First-principles data

Si, B–Pt complex (B_Si–Pt_Si), in its lowest form at each charge by r2SCAN -> relaxation volume (charge 0) -20.2 Å³, slope of the formation energy with tensile biaxial strain in the (001) plane (charge 0) 155 meV/%, slope of the formation energy with tensile strain under uniaxial stress along [110] (charge 0, minimum over orientations) 46 meV/%, slope of the formation energy with tensile strain under uniaxial stress along [110] (charge 0, maximum over orientations) 99 meV/%
amorphous In-Ga mixed oxide with a molar In-to-Ga ratio of 1:5, O atom (bonded to 1 In and 2 Ga; 3.86 Å from the defect) at interstitial H (charge -1; as H on metal; nearest metals In at 1.8 Å, In at 2.0 Å, Ga at 2.8 Å, Ga at 2.8 Å and In at 3.2 Å) by r2SCAN (remark: such values missed their lab check; a learned potential made the glass; usually not the lowest form at this charge; includes a lasting rearrangement of the glass) -> quadrupole coupling C_Q of ¹⁷O 6.56 MHz, field-gradient asymmetry η 0.12
gaseous SnF2, name: tin difluoride by G0W0@ωB97X-D3(BJ)//ωB97X-D3(BJ) (remark: not checked against measurements) -> binding energy of occupied level 2 (counted from the highest, with levels of like energy grouped) 13.8 eV, binding energy of occupied level 3 (counted from the highest, with levels of like energy grouped) 14.4 eV, binding energy of occupied level 4 (counted from the highest, with levels of like energy grouped) 14.9 eV, binding energy of occupied level 5 (counted from the highest, with levels of like energy grouped) 17.2 eV, binding energy of occupied level 6 (counted from the highest, with levels of like energy grouped) 35.0 eV
amorphous In-Ga mixed oxide with a molar In-to-Ga ratio of 1:2, O atom (neighbours Ga at 1.86 Å (which has 4 O), Ga at 1.93 Å (4 O), Ga at 2.00 Å (5 O)), defect-free, quenched sample 6, 1 eV broadening, energy scale calibrated to ZnO's measured peak by r²SCAN with a full core hole (remark: not checked against measurements; a learned potential made the glass) -> peak cross-section of the O K-edge absorption (1st of 3 peaks) 1.50 Mb, peak cross-section of the O K-edge absorption (2nd of 3 peaks) 0.86 Mb, peak cross-section of the O K-edge absorption (3rd of 3 peaks) 0.55 Mb
La in bcc Mo at the Σ = 3 symmetric tilt boundary, GB plane (111), rotation axis [1-10], one solute atom per 0.69 nm² by PBEsol (remark: the same calculation in r2SCAN missed its lab check) -> segregation energy from a substitutional site in bulk Mo (negative if bound) (most stable site) -1.84 eV
Al-doped wurtzite CdSe (P6₃mc) with 6.25% of the Cd sites replaced by Al (1.1×10²¹ cm⁻³), periodic array of neutral dopants, at the undoped r2SCAN+rVV10 lattice, no spin-orbit coupling by TASK on r²SCAN geometries (remark: the same calculation in HSE06 missed its lab check; the Fermi level is uncertain) -> Fermi level above the valence band edge 3.301 eV, rise of the absorption edge 1.270 eV
amorphous phase of In-Ga-Zn-O with 1:4:1 cation stoichiometry, O atom (bonded to 3 Ga; 3.41 Å from the defect) at an O vacancy holding one H (charge -1; as H on metal; the missing O was bonded to 3 Ga; nearest metals Ga at 1.7 Å, Ga at 1.7 Å, Ga at 1.7 Å, Ga at 3.5 Å and Ga at 3.7 Å) by r2SCAN (remark: such values missed their lab check; a learned potential made the glass; metals trap two of the electrons, and in HSE06 such forms are almost never as stable as charge +1) -> quadrupole coupling C_Q of ¹⁷O -4.29 MHz, field-gradient asymmetry η 0.56
TiCl4* + SiCl3* → TiCl3* + SiCl4* step on the (0001) surface of Ti5Si3 with mixed Si/Ti termination by RPBE//rev-vdW-DF2 (remark: this method puts whole depositions too far uphill; the program warned about an electronic state) -> reaction energy (each species adsorbed separately) 0.24 eV